Simulation summary

Mg2LaZn3 (space group P6/mmm), Hg substitutional on Zn (Hg_Zn), 1 in 18; r2SCAN+rVV10; density of states within about 0.4 eV of the Fermi level 0.404 states/eV per atom
Sc8C3O (space group R-3m); HSE; density of states within about 0.4 eV of the Fermi level 0.425 states/eV per atom
TiIr2 (space group Cmmm), (100) surface plane, 7.7 Å film; DFT-LDA; work function 5.03 eV
In6GaTe4Se3 (space group Cm), Cl substitutional on Se (Cl_Se) (site 3 of 3), 1 in 9; PET-OMAD-S (machine-learned potential) (remark: doubtful); substitution energy -0.34 eV
Ba8CaSe3Te6 (space group P31m); r2SCAN0 (remark: doubtful: it includes the strain energy of another functional's geometry); energy of mixing from Ca3SeTe2 and Ba3SeTe2 in the P-3m1 structure 18.67 meV/atom
NbVO5 (space group Pnma); B3LYP; theoretical widest gap near the Fermi level 3.609 eV; theoretical gap between filled and empty levels 3.609 eV
Fe5WSi4 (space group P4/mmm), (110) surface plane, 3.8 Å film; r²SCAN; density of states within about 0.2 eV of the Fermi level 0.802 states/eV per atom; spin polarisation near the Fermi level -47.06 %; largest spin moment on one atom 2.452 μB
Cs3RhF6 (space group R-3), neutral Cs vacancy (V_Cs) (site 1 of 2), 30-atom cell; r²SCAN; net spin moment of the cell 1 μB; largest spin moment on one atom 0.260 μB